Simulation summary

Sr2UP3 [C2/m] | r²SCAN+rVV10 shifted to the HSE06 gap | calculated absorption edge offset above Eg 0.09 eV | optical absorption edge at 10 μm⁻¹ (direct transitions only) 1.84 eV | linear absorption coefficient (direct transitions, 589 nm) 33 per μm | photovoltaic efficiency limit of a 0.5 μm film from direct optical transitions 28.4 %
BaSrRuO4 [I4mm] | r2SCAN meta-GGA | unscreened Drude ħω_p 2.41 eV | lowest of the three principal unscreened plasma energies 0.51 eV | lowest plasmon energy 1.25 eV | extent of the optically clear region above the plasmon energy 0.80 eV | solar absorptivity of the opaque material 74 % | luminous transmittance of a 10 nm thick film 77 %
MnSn2F6 [C2/c], 119Sn Mössbauer parameters | r2SCAN meta-GGA | Sn isomer shift relative to CaSnO3 or SnO2 3.57 mm/s | quadrupolar splitting for Sn 2.09 mm/s | Vzz(Sn) -25.1 ×10²¹ V/m² | EFG asymmetry parameter η at the Sn site 0.17
Y2Se [P-3m1] | r²SCAN+rVV10 | per-atom electron population of the occupied Y(4d) states 2.0 | barycentre of the filled part of the Y 4d band referenced to the Fermi energy -2.18 eV | per-atom electron population of the occupied Se(4p) states 4.6 | barycentre of the filled part of the Se 4p band referenced to the Fermi energy -4.87 eV
Y4SnAsS2 [Imma] | r2SCAN meta-GGA | enthalpy of formation -1.77 eV/atom
Tl3Y3NpSe8 [R-3m] | r²SCAN+rVV10 | conduction-band effective mass 4.30 m0
BaPd3As2 [C2/m] | r2SCAN meta-GGA | imaginary dielectric function ε2 (interband only) at 3 eV 7.9 | imaginary dielectric function ε2 (interband only) at 5 eV 6.5
HfTi5 [Immm] | r2SCAN meta-GGA | L* 81 | a* value 0.00 | CIELAB yellow-blue coordinate b* 4 | C*ab 4
Tb2O2S (terbium oxysulfide) [P-3m1] | r2SCAN meta-GGA | per-atom electron population of the occupied Tb(5d) states 1.4 | normalized first moment of the occupied Tb 5d projected density of states about the VBM -2.91 eV | per-atom electron population of the occupied O(2p) states 4.9 | normalized first moment of the occupied O 2p projected density of states about the VBM -2.61 eV | per-atom electron population of the occupied S(3p) states 4.8 | normalized first moment of the occupied S 3p projected density of states about the VBM -1.48 eV
Sc6IrGa5 [Cmmm] | r2SCAN meta-GGA | Fermi-level density of states 0.29 per eV per atom
Pd9PtBi2 [P4/mmm] | r2SCAN meta-GGA | average volume per atom 16.4 Å^3/atom
LaPtAu11 [C2/m] | r2SCAN meta-GGA | enthalpy of formation -0.26 eV/atom